[r2SCAN meta-GGA] MgHfN2 (space group R-3m): theoretical density = 8.57 g cm⁻³, decomposition energy (negative if stable) = 14 meV/atom, cohesive energy = 6.11 eV atom⁻¹